monoclinic MnRuIr4 (P2/m)
functional: DFT (r2SCAN)
electronic density of states near the Fermi level (within about 0.4 eV): 0.798 states/eV per atom
spin polarization ratio near the Fermi energy: 17.99 %
largest single-site spin moment (m_max): 3.254 Bohr magnetons

tetragonal ordered Mg0.5Cd0.5SiP2 (I-4), substitutional Ga on the Cd site, 1 out of 4
functional: hybrid DFT (HSE06)
calculated widest DOS gap near the Fermi level EF: 1.729 eV
calculated energy of the lowest unoccupied state relative to the highest occupied state: 0.000 eV